Calculated properties

With r2SCAN, we obtain for La2YC3O9F3 (Amm2) an average bond length from Y to its 11 closest atoms of 2.551 angstrom.